{"formula": "Nb3Cr3Ga2", "sg": "R32, rhombohedral", "xc": "PBEsol", "energy of mixing from Cr3Ga and Nb3Ga in the Pm-3n structure [meV/atom]": 75.97}